Relaxed structures from a DFT study of Zr(N(CH3)2)3 adsorbed on Al-terminated D023-ZrAl3(110)

They can include metastable forms and reference structures, such as a clean host or a free molecule. Learned potentials proposed many of the starting structures, and made any amorphous part.

A slab (Al110C6H18N3Zr31), relaxed in rev-vdW-DF2 with the first 80 atoms held:
168
Lattice="16.5987 0 0 -7.5872 14.7631 0 0 0 27.5" pbc="T T F"
Al 8.299 0 6
Al 15.389 0.738 6
Al 5.881 1.476 6
Al 12.971 2.215 6
Al 3.462 2.953 6
Al 10.552 3.691 6
Al 1.044 4.429 6
Al 8.134 5.167 6
Al -1.375 5.905 6
Al 5.715 6.643 6
Al -3.794 7.382 6
Al 3.296 8.12 6
Al 10.386 8.858 6
Al 0.878 9.596 6
Al 7.968 10.334 6
Al -1.541 11.072 6
Al 5.549 11.81 6
Al -3.959 12.549 6
Al 3.131 13.287 6
Al -6.378 14.025 6
Al 3.546 0.37 7.417
Zr 10.692 1.2 7.417
Zr 1.07 1.753 7.417
Al 8.216 2.583 7.417
Al -1.292 3.323 7.417
Zr 5.854 4.153 7.417
Zr 12.831 4.705 7.417
Al 3.379 5.535 7.417
Al 10.47 6.275 7.417
Zr 1.017 7.105 7.417
Zr 7.994 7.658 7.417
Al -1.458 8.488 7.417
Al 5.633 9.228 7.417
Zr -3.82 10.058 7.417
Zr 3.157 10.611 7.417
Al 10.303 11.441 7.417
Al 0.796 12.181 7.417
Zr 7.942 13.011 7.417
Zr -1.68 13.563 7.417
Al 5.466 14.393 7.417
Al 8.299 0 8.834
Al 15.389 0.738 8.834
Al 5.881 1.476 8.834
Al 12.971 2.215 8.834
Al 3.462 2.953 8.834
Al 10.552 3.691 8.834
Al 1.044 4.429 8.834
Al 8.134 5.167 8.834
Al -1.375 5.905 8.834
Al 5.715 6.643 8.834
Al -3.794 7.382 8.834
Al 3.296 8.12 8.834
Al 10.386 8.858 8.834
Al 0.878 9.596 8.834
Al 7.968 10.334 8.834
Al -1.541 11.072 8.834
Al 5.549 11.81 8.834
Al -3.959 12.549 8.834
Al 3.131 13.287 8.834
Al -6.378 14.025 8.834
Zr 3.488 0.276 10.25
Al 10.634 1.106 10.25
Al 1.127 1.846 10.25
Zr 8.273 2.676 10.25
Zr -1.349 3.229 10.25
Al 5.797 4.059 10.25
Al 12.889 4.799 10.25
Zr 3.436 5.629 10.25
Zr 10.413 6.182 10.25
Al 0.96 7.012 10.25
Al 8.051 7.752 10.25
Zr -1.401 8.582 10.25
Zr 5.576 9.134 10.25
Al -3.877 9.964 10.25
Al 3.214 10.704 10.25
Zr 10.36 11.534 10.25
Zr 0.738 12.087 10.25
Al 7.885 12.917 10.25
Al -1.623 13.657 10.25
Zr 5.523 14.487 10.25
Al 5.552 11.812 11.55
Al 8.296 0.003 11.582
Al 5.88 1.474 11.584
Al 3.464 2.95 11.584
Al 1.043 4.424 11.581
Al -1.375 5.905 11.581
Al 12.8 7.38 11.574
Al 10.384 8.86 11.575
Al 7.975 10.335 11.628
Al 3.127 13.29 11.578
Al 15.376 0.751 11.716
Al 12.989 2.202 11.72
Al 10.54 3.693 11.71
Al 8.151 5.157 11.719
Al 5.7 6.659 11.723
Al 3.296 8.12 11.691
Al 0.853 9.611 11.719
Al -1.527 11.064 11.72
Al -3.976 12.558 11.723
Al -6.362 14.013 11.721
Zr 10.684 1.189 13.048
Zr 12.848 4.71 13.046
Zr 1.003 7.091 13.042
Zr 3.158 10.631 13.04
Zr 7.925 13.003 13.042
Zr 1.078 1.759 13.054
Zr 5.854 4.148 13.056
Zr 8.014 7.674 13.098
Zr -3.828 10.04 13.055
Zr -1.678 13.574 13.053
Al 10.45 6.178 13.298
Al 3.495 0.286 13.402
Al 8.258 2.643 13.363
Al -1.336 3.239 13.407
Al 3.43 5.617 13.421
Al -1.407 8.569 13.404
Al 10.325 11.483 13.369
Al 0.743 12.105 13.401
Al 5.513 14.493 13.402
Al 5.59 9.148 13.453
Al 8.296 0 14.234
Al 5.879 1.483 14.234
Al 3.464 2.953 14.235
Al 1.041 4.423 14.23
Al -1.371 5.902 14.231
Al -3.77 7.372 14.219
Al 10.425 8.814 14.204
Al 5.519 11.853 14.161
Al 3.119 13.296 14.226
Al 7.949 10.442 14.422
Al 10.534 3.69 14.532
Al 8.165 5.141 14.508
Al 3.256 8.132 14.467
Al 15.384 0.736 14.557
Al 12.979 2.215 14.56
Al 0.86 9.609 14.553
Al -1.535 11.07 14.557
Al -3.984 12.548 14.562
Al -6.373 13.994 14.557
Al 5.706 6.579 14.706
Zr 7.941 7.982 16.177
H 10.895 6.183 16.294
N 7.992 10.207 16.444
H 10.122 10.32 16.58
N 6.035 6.89 16.684
H 5.89 10.482 16.686
H 4.853 8.661 16.81
H 6.937 4.981 16.995
H 9.267 11.84 16.95
C 9.226 10.74 17.062
C 6.837 10.796 17.148
H 6.879 11.901 17.097
C 10.648 6.47 17.326
N 9.413 7.224 17.353
C 5.053 7.744 17.382
H 5.245 5.1 17.537
C 6.202 5.647 17.471
H 4.09 7.213 17.5
H 11.489 7.065 17.735
H 10.565 5.545 17.929
H 9.262 10.502 18.14
H 6.826 10.506 18.216
H 5.407 8.021 18.395
H 6.542 5.873 18.499
C 9.024 7.599 18.708
H 8.07 8.175 18.71
H 9.782 8.244 19.192
H 8.858 6.712 19.349

A slab (Al110C6H18N3Zr31), relaxed in rev-vdW-DF2 with the first 80 atoms held:
168
Lattice="16.5987 0 0 -7.5872 14.7631 0 0 0 27.5" pbc="T T F"
Al 8.299 0 6
Al 15.389 0.738 6
Al 5.881 1.476 6
Al 12.971 2.215 6
Al 3.462 2.953 6
Al 10.552 3.691 6
Al 1.044 4.429 6
Al 8.134 5.167 6
Al -1.375 5.905 6
Al 5.715 6.643 6
Al -3.794 7.382 6
Al 3.296 8.12 6
Al 10.386 8.858 6
Al 0.878 9.596 6
Al 7.968 10.334 6
Al -1.541 11.072 6
Al 5.549 11.81 6
Al -3.959 12.549 6
Al 3.131 13.287 6
Al -6.378 14.025 6
Al 3.546 0.37 7.417
Zr 10.692 1.2 7.417
Zr 1.07 1.753 7.417
Al 8.216 2.583 7.417
Al -1.292 3.323 7.417
Zr 5.854 4.153 7.417
Zr 12.831 4.705 7.417
Al 3.379 5.535 7.417
Al 10.47 6.275 7.417
Zr 1.017 7.105 7.417
Zr 7.994 7.658 7.417
Al -1.458 8.488 7.417
Al 5.633 9.228 7.417
Zr -3.82 10.058 7.417
Zr 3.157 10.611 7.417
Al 10.303 11.441 7.417
Al 0.796 12.181 7.417
Zr 7.942 13.011 7.417
Zr -1.68 13.563 7.417
Al 5.466 14.393 7.417
Al 8.299 0 8.834
Al 15.389 0.738 8.834
Al 5.881 1.476 8.834
Al 12.971 2.215 8.834
Al 3.462 2.953 8.834
Al 10.552 3.691 8.834
Al 1.044 4.429 8.834
Al 8.134 5.167 8.834
Al -1.375 5.905 8.834
Al 5.715 6.643 8.834
Al -3.794 7.382 8.834
Al 3.296 8.12 8.834
Al 10.386 8.858 8.834
Al 0.878 9.596 8.834
Al 7.968 10.334 8.834
Al -1.541 11.072 8.834
Al 5.549 11.81 8.834
Al -3.959 12.549 8.834
Al 3.131 13.287 8.834
Al -6.378 14.025 8.834
Zr 3.488 0.276 10.25
Al 10.634 1.106 10.25
Al 1.127 1.846 10.25
Zr 8.273 2.676 10.25
Zr -1.349 3.229 10.25
Al 5.797 4.059 10.25
Al 12.889 4.799 10.25
Zr 3.436 5.629 10.25
Zr 10.413 6.182 10.25
Al 0.96 7.012 10.25
Al 8.051 7.752 10.25
Zr -1.401 8.582 10.25
Zr 5.576 9.134 10.25
Al -3.877 9.964 10.25
Al 3.214 10.704 10.25
Zr 10.36 11.534 10.25
Zr 0.738 12.087 10.25
Al 7.885 12.917 10.25
Al -1.623 13.657 10.25
Zr 5.523 14.487 10.25
Al 8.302 0.004 11.587
Al 5.878 1.478 11.583
Al 3.461 2.953 11.58
Al 1.045 4.427 11.582
Al -1.373 5.896 11.552
Al -3.791 7.376 11.639
Al 10.38 8.865 11.581
Al 7.962 10.337 11.569
Al 5.546 11.813 11.583
Al 3.129 13.285 11.584
Al 15.377 0.747 11.719
Al 12.985 2.209 11.707
Al 10.54 3.697 11.709
Al 8.139 5.167 11.704
Al 5.699 6.661 11.712
Al 3.311 8.112 11.722
Al 0.86 9.609 11.723
Al -1.526 11.062 11.724
Al -3.971 12.559 11.719
Al -6.359 14.015 11.719
Zr 1.087 1.762 13.049
Zr 5.852 4.155 13.05
Zr 1.011 7.095 13.049
Zr 7.999 7.683 13.049
Zr -3.832 10.05 13.049
Zr 7.937 12.997 13.047
Zr 10.696 1.214 13.07
Zr 12.839 4.706 13.057
Zr 3.163 10.625 13.053
Zr -1.667 13.581 13.052
Al 10.471 6.245 13.176
Al 3.509 0.298 13.404
Al 8.284 2.694 13.414
Al -1.33 3.233 13.389
Al 3.416 5.606 13.381
Al -1.421 8.563 13.427
Al 5.579 9.148 13.412
Al 10.356 11.533 13.4
Al 0.752 12.109 13.403
Al 5.518 14.463 13.384
Al 8.304 0.013 14.238
Al 5.896 1.489 14.233
Al 3.473 2.957 14.229
Al 1.049 4.424 14.232
Al -1.361 5.881 14.165
Al 10.37 8.879 14.208
Al 7.961 10.355 14.213
Al 5.546 11.816 14.234
Al 3.133 13.302 14.231
Al -3.774 7.411 14.447
Al 15.392 0.738 14.544
Al 13.014 2.188 14.508
Al 8.132 5.22 14.509
Al 5.672 6.637 14.54
Al 3.298 8.112 14.555
Al 0.869 9.608 14.561
Al -1.531 11.067 14.558
Al -3.963 12.556 14.552
Al -6.362 14.025 14.552
Al 10.576 3.63 14.716
Zr 10.474 6.254 16.084
N 12.553 7.243 16.421
H 7.517 8.114 16.523
H 13.76 5.499 16.597
N 10.567 4.027 16.675
H 11.676 9.177 16.675
H 8.449 3.812 16.837
H 12.672 3.801 16.896
C -3.025 6.443 17.128
C -4.155 8.537 17.134
H -3.196 9.086 17.087
H -2.068 6.997 17.179
C 9.363 3.536 17.383
C 11.744 3.565 17.433
N 9.169 7.144 17.359
H 9.395 2.434 17.469
C 7.954 7.914 17.512
H 11.706 2.467 17.569
H 8.157 8.882 18.011
H 7.207 7.37 18.124
H 13.266 6.217 18.167
H 12.191 8.382 18.198
H 9.3 3.954 18.405
H 11.786 4.023 18.44
H 10.734 6.247 18.506
C 9.792 6.836 18.641
H 10.08 7.748 19.196
H 9.138 6.221 19.288

A slab (Al110C6H18N3Zr31), relaxed in rev-vdW-DF2 with the first 80 atoms held:
168
Lattice="16.5987 0 0 -7.5872 14.7631 0 0 0 27.5" pbc="T T F"
Al 8.299 0 6
Al 15.389 0.738 6
Al 5.881 1.476 6
Al 12.971 2.215 6
Al 3.462 2.953 6
Al 10.552 3.691 6
Al 1.044 4.429 6
Al 8.134 5.167 6
Al -1.375 5.905 6
Al 5.715 6.643 6
Al -3.794 7.382 6
Al 3.296 8.12 6
Al 10.386 8.858 6
Al 0.878 9.596 6
Al 7.968 10.334 6
Al -1.541 11.072 6
Al 5.549 11.81 6
Al -3.959 12.549 6
Al 3.131 13.287 6
Al -6.378 14.025 6
Al 3.546 0.37 7.417
Zr 10.692 1.2 7.417
Zr 1.07 1.753 7.417
Al 8.216 2.583 7.417
Al -1.292 3.323 7.417
Zr 5.854 4.153 7.417
Zr 12.831 4.705 7.417
Al 3.379 5.535 7.417
Al 10.47 6.275 7.417
Zr 1.017 7.105 7.417
Zr 7.994 7.658 7.417
Al -1.458 8.488 7.417
Al 5.633 9.228 7.417
Zr -3.82 10.058 7.417
Zr 3.157 10.611 7.417
Al 10.303 11.441 7.417
Al 0.796 12.181 7.417
Zr 7.942 13.011 7.417
Zr -1.68 13.563 7.417
Al 5.466 14.393 7.417
Al 8.299 0 8.834
Al 15.389 0.738 8.834
Al 5.881 1.476 8.834
Al 12.971 2.215 8.834
Al 3.462 2.953 8.834
Al 10.552 3.691 8.834
Al 1.044 4.429 8.834
Al 8.134 5.167 8.834
Al -1.375 5.905 8.834
Al 5.715 6.643 8.834
Al -3.794 7.382 8.834
Al 3.296 8.12 8.834
Al 10.386 8.858 8.834
Al 0.878 9.596 8.834
Al 7.968 10.334 8.834
Al -1.541 11.072 8.834
Al 5.549 11.81 8.834
Al -3.959 12.549 8.834
Al 3.131 13.287 8.834
Al -6.378 14.025 8.834
Zr 3.488 0.276 10.25
Al 10.634 1.106 10.25
Al 1.127 1.846 10.25
Zr 8.273 2.676 10.25
Zr -1.349 3.229 10.25
Al 5.797 4.059 10.25
Al 12.889 4.799 10.25
Zr 3.436 5.629 10.25
Zr 10.413 6.182 10.25
Al 0.96 7.012 10.25
Al 8.051 7.752 10.25
Zr -1.401 8.582 10.25
Zr 5.576 9.134 10.25
Al -3.877 9.964 10.25
Al 3.214 10.704 10.25
Zr 10.36 11.534 10.25
Zr 0.738 12.087 10.25
Al 7.885 12.917 10.25
Al -1.623 13.657 10.25
Zr 5.523 14.487 10.25
Al 5.55 11.814 11.531
Al 8.297 0.001 11.626
Al 5.884 1.479 11.564
Al 3.459 2.951 11.578
Al 1.041 4.433 11.58
Al -1.377 5.909 11.582
Al -3.795 7.385 11.583
Al 10.392 8.855 11.58
Al 7.972 10.329 11.576
Al 3.129 13.283 11.602
Al 15.385 0.742 11.704
Al 12.99 2.195 11.737
Al 10.542 3.688 11.701
Al 8.151 5.159 11.713
Al 5.698 6.654 11.718
Al 3.311 8.104 11.715
Al 0.861 9.611 11.72
Al -1.519 11.072 11.727
Al -3.971 12.559 11.721
Al -6.354 14.014 11.719
Zr 1.07 1.767 13.049
Zr 5.834 4.153 13.043
Zr 8.005 7.666 13.043
Zr 3.18 10.612 13.033
Zr 7.951 12.991 13.038
Zr 10.676 1.154 13.103
Zr 12.832 4.705 13.059
Zr 1.008 7.103 13.051
Zr -3.817 10.05 13.052
Zr -1.671 13.596 13.061
Al 8.225 2.646 13.278
Al 10.431 6.223 13.342
Al 3.481 0.289 13.397
Al 3.419 5.622 13.407
Al -1.405 8.578 13.407
Al 5.587 9.112 13.401
Al 10.365 11.519 13.403
Al 0.799 12.191 13.415
Al 5.536 14.479 13.423
Al -1.368 3.221 13.471
Al 5.616 11.733 14.125
Al 5.809 1.504 14.189
Al 3.44 2.967 14.228
Al 1.034 4.437 14.226
Al -1.377 5.903 14.232
Al -3.788 7.377 14.234
Al 10.396 8.857 14.231
Al 7.995 10.318 14.221
Al 8.212 0.106 14.426
Al 10.517 3.732 14.443
Al 3.243 13.155 14.361
Al 15.412 0.72 14.515
Al 8.154 5.158 14.527
Al 5.709 6.64 14.56
Al 3.301 8.121 14.557
Al 0.878 9.634 14.553
Al -1.506 11.087 14.565
Al -3.955 12.557 14.559
Al -6.36 14.014 14.556
Al 12.9 2.282 14.783
Zr 10.603 0.728 16.075
N 3.432 13.345 16.389
H 5.535 13.712 16.377
N 8.448 0.469 16.467
H 7.401 2.35 16.543
H 9.121 2.524 16.456
H 1.536 12.402 16.589
N 12.414 2 16.75
H 5.071 12.05 16.803
H -0.147 13.396 16.84
C 8.329 1.865 16.908
H 11.114 3.7 16.92
C 4.787 13.117 16.92
H 14.008 0.613 17.051
H 2.918 11.403 17.063
C 2.51 12.43 17.09
H 6.522 0.08 17.266
C -0.053 14.401 17.27
C 11.934 3.204 17.467
C 13.507 1.438 17.573
H 12.741 3.951 17.575
H 14.269 2.212 17.775
H 8.378 1.951 18.009
H 4.84 13.358 17.998
H 2.372 12.725 18.146
H 0.291 14.32 18.317
H 13.133 1.069 18.547
H 11.57 2.942 18.479

A slab (Al110C6H18N3Zr31), relaxed in rev-vdW-DF2 with the first 80 atoms held:
168
Lattice="16.5987 0 0 -7.5872 14.7631 0 0 0 27.5" pbc="T T F"
Al 8.299 0 6
Al 15.389 0.738 6
Al 5.881 1.476 6
Al 12.971 2.215 6
Al 3.462 2.953 6
Al 10.552 3.691 6
Al 1.044 4.429 6
Al 8.134 5.167 6
Al -1.375 5.905 6
Al 5.715 6.643 6
Al -3.794 7.382 6
Al 3.296 8.12 6
Al 10.386 8.858 6
Al 0.878 9.596 6
Al 7.968 10.334 6
Al -1.541 11.072 6
Al 5.549 11.81 6
Al -3.959 12.549 6
Al 3.131 13.287 6
Al -6.378 14.025 6
Al 3.546 0.37 7.417
Zr 10.692 1.2 7.417
Zr 1.07 1.753 7.417
Al 8.216 2.583 7.417
Al -1.292 3.323 7.417
Zr 5.854 4.153 7.417
Zr 12.831 4.705 7.417
Al 3.379 5.535 7.417
Al 10.47 6.275 7.417
Zr 1.017 7.105 7.417
Zr 7.994 7.658 7.417
Al -1.458 8.488 7.417
Al 5.633 9.228 7.417
Zr -3.82 10.058 7.417
Zr 3.157 10.611 7.417
Al 10.303 11.441 7.417
Al 0.796 12.181 7.417
Zr 7.942 13.011 7.417
Zr -1.68 13.563 7.417
Al 5.466 14.393 7.417
Al 8.299 0 8.834
Al 15.389 0.738 8.834
Al 5.881 1.476 8.834
Al 12.971 2.215 8.834
Al 3.462 2.953 8.834
Al 10.552 3.691 8.834
Al 1.044 4.429 8.834
Al 8.134 5.167 8.834
Al -1.375 5.905 8.834
Al 5.715 6.643 8.834
Al -3.794 7.382 8.834
Al 3.296 8.12 8.834
Al 10.386 8.858 8.834
Al 0.878 9.596 8.834
Al 7.968 10.334 8.834
Al -1.541 11.072 8.834
Al 5.549 11.81 8.834
Al -3.959 12.549 8.834
Al 3.131 13.287 8.834
Al -6.378 14.025 8.834
Zr 3.488 0.276 10.25
Al 10.634 1.106 10.25
Al 1.127 1.846 10.25
Zr 8.273 2.676 10.25
Zr -1.349 3.229 10.25
Al 5.797 4.059 10.25
Al 12.889 4.799 10.25
Zr 3.436 5.629 10.25
Zr 10.413 6.182 10.25
Al 0.96 7.012 10.25
Al 8.051 7.752 10.25
Zr -1.401 8.582 10.25
Zr 5.576 9.134 10.25
Al -3.877 9.964 10.25
Al 3.214 10.704 10.25
Zr 10.36 11.534 10.25
Zr 0.738 12.087 10.25
Al 7.885 12.917 10.25
Al -1.623 13.657 10.25
Zr 5.523 14.487 10.25
Al 5.885 1.483 11.603
Al 3.465 2.953 11.636
Al 1.046 4.428 11.563
Al -1.376 5.905 11.578
Al -3.793 7.386 11.58
Al 10.381 8.862 11.584
Al 7.967 10.335 11.584
Al 5.552 11.806 11.582
Al 3.136 13.281 11.581
Al 0.714 14.761 11.558
Al 15.38 0.748 11.721
Al 12.998 2.199 11.719
Al 10.558 3.688 11.684
Al 8.156 5.157 11.714
Al 5.697 6.654 11.712
Al 3.31 8.111 11.716
Al 0.859 9.608 11.72
Al -1.529 11.059 11.717
Al -3.977 12.559 11.722
Al -6.358 14.024 11.725
Zr 10.691 1.174 13.041
Zr 5.859 4.145 13.033
Zr 12.845 4.721 13.041
Zr 1 7.102 13.042
Zr 3.163 10.617 13.048
Zr -1.67 13.56 13.039
Zr 1.085 1.782 13.061
Zr 7.984 7.652 13.061
Zr -3.833 10.049 13.052
Zr 7.942 12.999 13.054
Al 3.394 5.575 13.308
Al 3.517 0.346 13.409
Al 8.285 2.688 13.435
Al -1.345 3.242 13.4
Al -1.418 8.567 13.403
Al 5.578 9.144 13.393
Al 10.352 11.522 13.411
Al 0.748 12.084 13.405
Al 5.523 14.467 13.406
Al 10.394 6.168 13.462
Al 1.003 4.447 14.194
Al -1.383 5.914 14.228
Al 12.798 7.383 14.226
Al 10.377 8.848 14.234
Al 7.966 10.319 14.232
Al 5.553 11.802 14.231
Al 3.143 13.274 14.23
Al 0.74 14.737 14.193
Al 5.922 1.383 14.261
Al 3.462 3.023 14.449
Al 10.61 3.663 14.464
Al 5.651 6.632 14.516
Al 3.296 8.097 14.545
Al 15.396 0.746 14.555
Al 12.993 2.2 14.551
Al 0.867 9.595 14.559
Al -1.533 11.062 14.556
Al -3.966 12.572 14.555
Al -6.352 14.035 14.559
Al 8.069 5.19 14.722
Zr 5.991 3.47 16.178
N 3.746 3.281 16.432
H 3.431 5.39 16.448
N 7.805 4.85 16.669
H 3.739 1.181 16.793
H 9.11 3.169 16.8
H 7.296 0.258 16.854
H 2.003 4.424 16.922
H 2.163 1.988 17.044
C 3.109 4.487 16.991
H 6.69 6.631 17.033
C 3.257 2.094 17.171
C 8.916 4.121 17.316
H 9.845 4.725 17.305
C 7.517 6.051 17.475
H 8.397 6.72 17.528
N 6.512 2.062 17.562
C 7.095 0.764 17.809
H 3.361 4.605 18.063
H 3.467 2.187 18.25
H 6.411 0.12 18.398
H 8.045 0.842 18.375
H 8.68 3.895 18.371
H 7.236 5.774 18.509
H 5.705 3.747 18.597
C 6.164 2.746 18.798
H 5.418 2.185 19.394
H 7.042 2.938 19.444
